DFT results

Sr$_4$O$_3$F$_2$ (#12), (010) slab, d$_{slab}$ = 5.4 Å / GGA-PBEsol / valence band maximum below the vacuum level 3.3 eV
TiMo$_2$Mn (#216), Fe dopant on a Mn site, 1 out of 8 / r²SCAN / substitutional energy 0.1 eV
Nb$_3$S$_4$ (#176), Zr dopant on a Nb site, 1 out of 12 / optB88-vdW / density of states N(E) averaged over approximately E$_F$ ± 0.4 eV 0.378 states/eV per atom
hexagonal Ga$_2$S$_3$ / MS-PBEl (remark: doubtful: it includes the strain energy of another functional's geometry) / heat of formation -0.6 eV per atom [experiment: Ga2S3 (Cc): formation enthalpy -516.3 kJ/mol (298 K)]